DFT results

Si(001)-2×1 with all other surface sites capped by H, band of the antisymmetric Ge-H stretch of GeH3 bonded to Ge (mixed with the antisymmetric Ge-H stretch of GeH3 bonded to Si; 2 modes per cell) at the reacting site after the step Ge2H6(g) → GeH3* + GeH3* (at the two atoms of one dimer (bare Si and bare Ge)), slab model with a cell area of 2.4 nm² by r2SCAN+rVV10 (remark: the product may have lower forms) => harmonic wavenumber (intensity-weighted mean) 2144 cm-1, anharmonic wavenumber (Morse estimate) 2066 cm-1, harmonic wavenumber with D in place of H 1529 cm-1
alpha-Al2O3, Re-for-Al substitution (Re_Al), lowest-energy structure taken separately for each charge by DD-r2SCAN (remark: not checked against measurements) => transition level above valence band (0/-1) 7.24 eV, pressure coefficient of the transition level's height above the valence band (0/-1) 10 meV/GPa, pressure coefficient of the transition level's depth below the conduction band (0/-1) 40 meV/GPa
H3O⁺-mediated hydrolytic rupture of the Hf–N bond of the oxidized hafnium nitride surface model Hf(OH)3-NH2 in aqueous acid, with 3 extra water molecules treated explicitly, 1 mol L⁻¹ etchant, via hydrolysis by LC-ωPBE-D3(BJ)/SMD//B3LYP-D4 (remark: this method missed its lab check; includes the metal's uptake of water; the metal may hold too few waters) => Gibbs energy of the reactant complex relative to the separated reactants (25 °C) -134.9 kJ/mol, Gibbs energy of the transition state relative to the separated reactants (Hf-N breaks, 25 °C) -85.6 kJ/mol, Gibbs energy of the product complex relative to the separated reactants (25 °C) -147.2 kJ/mol
indium zinc oxide (amorphous, 1 In per 3 Zn), O atom (bonded to 5 Zn; 2.49 Å from the defect) at interstitial H (charge +1; as a hydroxyl; nearest metals Zn at 2.2 Å, Zn at 2.3 Å, Zn at 2.5 Å, Zn at 2.7 Å and Zn at 2.7 Å) by LAK on r2SCAN geometries (remark: such values missed their lab check; a learned potential made the glass) => quadrupole coupling C_Q of ¹⁷O -1.94 MHz
diffusion of the Si self-interstitial along the coincidence interface of Si-terminated NiSi2(111) with Ti-terminated TiN(111), 7:12 coincidence cell, rotation angle 10.9°, TiN strained by -2.8% and -2.8% by r2SCAN (remark: this method missed its lab check; an idealized interface; the defect's lowest form includes an antisite, and might come apart) => segregation energy from the same defect in bulk NiSi2 (negative if bound) -3.27 eV
hydroxylated m-HfO2(001) slab with 7.6 bridge-bonded OH per nm² of surface, surface Hf atom (bonded to 6 O, and to C of the adsorbate; 1.1 Å below the adsorbate-free surface's top heavy atom) beside intact adsorbed CO, surface coverage 0.95 nm⁻² by HSE06 ΔSCF on r2SCAN+rVV10 geometries (remark: its lab check passed, but had no case like this; its calibration, in a metal, may not carry over; less sure for a transition metal in a compound) => core-level Hf 4f7/2 binding energy (from the vacuum level of the adsorbate-free surface, calibrated to one measured line) 21.43 eV
shorted metal-ferroelectric-metal structure of Pca2_1 Hf0.5Zr0.5O2(001) with N-terminated TiN(111) as top and bottom electrodes, 8 cation planes thick, ordered alloy, rock-salt TiN strained to fit the film, abrupt single-domain model, polarization counted from cubic fluorite, with 1/2 O added and 1/2 H added for each outermost cation at its top interface, polarized away from the top interface by TASK on r2SCAN+rVV10 geometries (remark: not checked against measurements; an electrode reconstructed; an electrode reconstructed in the reference capacitor) => shift of the top interface's electron barrier from the stoichiometric interface's 0.59 eV
formation of SiCl(CH2)(CH3)2 and OH from SiCl(CH3)3 and a free O atom via gas-phase abstraction by transition-state theory with Eckart tunneling on PW6B95-D3(BJ)//ωB97X-D3(BJ) => log10 of the rate constant in cm³ molecule⁻¹ s⁻¹ (100 °C, high-pressure limit) -13.1, log10 of the rate constant in cm³ molecule⁻¹ s⁻¹ (200 °C, high-pressure limit) -12.9, log10 of the rate constant in cm³ molecule⁻¹ s⁻¹ (300 °C, high-pressure limit) -12.7, log10 of the rate constant in cm³ molecule⁻¹ s⁻¹ (400 °C, high-pressure limit) -12.5
Hf2Si2O5N2 in the amorphous state, reaction Hf-N + H2 → Hf-H + H-N of one molecule with one Hf-N bond, local environment of one typical 2.22 Å bond: 3 O and 4 N around the attacked Hf, 4 Hf around the leaving N, whose remaining bonds make 94°, 112° and 113° with that bond by rev-vdW-DF2 on r2SCAN+rVV10 geometries (remark: barely checked against measurements; a learned potential made the glass; other bonds change too; probably about 0.2 eV too low, to judge by coupled cluster on molecules; the search is unsure in glasses with a metal; the attacked bond doesn't fully break; includes a lasting rearrangement of the glass) => transition-state energy (relative to the free gas and the empty glass) 1.84 eV
HfZrO4 [Pc], La on Hf's site next to Y on Zr's site, polar orthorhombic phase, Hf and Zr in alternate (001) planes, charge -1, spin 1/2, about C1 symmetry, nucleus: O with 1 Hf at 2.02 Å, 1 Zr at 2.15 Å, 1 O at 2.28 Å and 1 La at 2.53 Å, 2.28 Å from the atom with the most spin by r2SCAN on HSE06 geometries (remark: this charge is never the stable one; the defect's images may have set the spin's place; in a test radical the isotropic part was over 25% off the all-electron value) => isotropic ¹⁷O hyperfine coupling a -63.5 MHz, axial ¹⁷O hyperfine coupling b (A∥ = a + 2b) -62.5 MHz
Nb_Al in CuAl2(001) (θ phase, Al termination, depth 4.7 Å) by BEEF-vdW on rescaled rev-vdW-DF2 geometries (remark: the same calculation in rev-vdW-DF2 missed its lab check on pure metals) => substitution energy (Nb taken from solid Nb, Al returned to solid Al) 0.17 eV
Ru(0001) surface with a monolayer of hydrogen adsorbed at fcc hollow sites, F atom (in C4HF6; bonded to C; F-C 1.34 Å; one of 4 alike) of reacted hexafluorobutadiene (turned into C4HF6 (with H from the slab, on Ru)), surface coverage 0.99 nm⁻² by RPBE ΔSCF on r2SCAN+rVV10 geometries (remark: not checked against measurements; other products may be lower) => core-level F 1s binding-energy shift (relative to F bonded to C in gaseous C4F6, a weighted mean over 6 such atoms, after adding the adsorbate-free surface's work function) -2.24 eV